DFT results

Formula & Space group & Method & Remark & Result \\
\hline
Ba2ZnSi & P63/mmc & r²SCAN & - & largest atomic moment 0.03 μB; magnetisation 0.01 T; size of the spin polarisation at Fermi level 10 % \\
KNbNiAs2 & I-4m2 & r2SCAN+rVV10 & the magnetic order is undecided & largest atomic moment 0.20 μB; magnetisation 0.00 T; lead of parallel spins over the best other order -2 meV per magnetic atom \\
Li3IrPd & R-3m, no. 166 & r²SCAN & - & largest atomic moment 0.57 μB; magnetisation 0.00 T; size of the spin polarisation at Fermi level 0.0 %; lead of parallel spins over the best other order -9 meV per magnetic atom \\
TiPdSb & F-43m & GGA-PBE & - & largest atomic moment 0.67 μB; magnetisation 0.16 T; size of the spin polarisation at Fermi level 80 %; lead of parallel spins over the best other order 15 meV per magnetic atom \\